interstitial H in amorphous In-Ga-Zn-O with an In:Ga:Zn atomic ratio of 1:4:1 by DD-PBE0 (remark: a learned potential made the glass; not checked against measurements; some of its traps are shallow in r2SCAN, and may ionise in a larger cell) -> sample-to-sample standard deviation of the +1/-1 charge-state transition level, between the ground-state sites of each charge 0.14 eV
interstitial H in non-crystalline In-Zn oxide of metal ratio In:Zn = 2:1 by DD-PBE0 (remark: a learned potential made the glass; not checked against measurements; some of its traps are shallow in r2SCAN, and may ionise in a larger cell) -> sample-to-sample standard deviation of the +1/-1 charge-state transition level, between the ground-state sites of each charge 0.13 eV
an O vacancy in amorphous In-Ga-Zn oxide (In:Ga:Zn = 5:1:6) by HSE06 (relaxed in HSE06) (remark: a learned potential made the glass; not checked against measurements; the RPA puts such levels lower in energy; some of its traps are shallow in r2SCAN, and may ionise in a larger cell) -> sample-to-sample standard deviation of the +2/0 charge-state transition level, between the ground-state sites of each charge 0.13 eV
interstitial H in amorphous In-Ga-Zn-O with an In:Ga:Zn atomic ratio of 2:2:1 by DD-PBE0 (remark: a learned potential made the glass; not checked against measurements; some of its traps are shallow in r2SCAN, and may ionise in a larger cell) -> sample-to-sample standard deviation of the +1/-1 charge-state transition level, between the ground-state sites of each charge 0.24 eV
oxygen vacancy (V_O) in amorphous indium gallium zinc oxide with In:Ga:Zn = 3:2:1 by HSE06 (remark: a learned potential made the glass; not checked against measurements; the RPA puts such levels lower in energy) -> sample-to-sample standard deviation of the +2/0 charge-state transition level, between the ground-state sites of each charge 0.19 eV
interstitial H in amorphous In-Ga-Zn-O with an In:Ga:Zn atomic ratio of 1:3:6 by HSE06 (remark: a learned potential made the glass; not checked against measurements; the RPA puts such levels lower in energy) -> between-sample standard deviation of the +1/-1 thermodynamic transition level, with each charge state at its energetically most favorable site and the -1 state restricted to the hydride 0.18 eV
oxygen vacancy in amorphous Ga2O3 by HISS (remark: a learned potential made the glass; not checked against measurements) -> sample-to-sample standard deviation of the +2/0 charge-state transition level, between the ground-state sites of each charge 0.24 eV
interstitial H in amorphous In-Ga-Zn-O with an In:Ga:Zn atomic ratio of 1:1:2 by r2SCAN (remark: a learned potential made the glass; not checked against measurements; the RPA puts such levels lower in energy; some of its traps are shallow in r2SCAN, and may ionise in a larger cell) -> sample-to-sample standard deviation of the +1/-1 charge-state transition level, between the ground-state sites of each charge 0.21 eV
V_O in amorphous Ga-Zn-O (Ga:Zn = 1:1 at. ratio) by HSE06 (relaxed in HSE06) (remark: a learned potential made the glass; not checked against measurements; the RPA puts such levels lower in energy) -> sample-to-sample standard deviation of the +2/0 charge-state transition level, between the ground-state sites of each charge 0.17 eV
interstitial H in amorphous In-Ga oxide (In:Ga = 1:5) by HISS (remark: a learned potential made the glass; not checked against measurements) -> between-sample standard deviation of the +1/-1 thermodynamic transition level, with each charge state at its energetically most favorable site and the -1 state restricted to the hydride 0.19 eV, sample-to-sample standard deviation of the +1/-1 charge-state transition level, between the ground-state sites of each charge 0.21 eV
V_O in amorphous In-Zn-O (In:Zn = 5:1 at. ratio) by HSE06 (remark: a learned potential made the glass; not checked against measurements; the RPA puts such levels lower in energy; some of its traps are shallow in r2SCAN, and may ionise in a larger cell) -> sample-to-sample standard deviation of the +2/0 charge-state transition level, between the ground-state sites of each charge 0.14 eV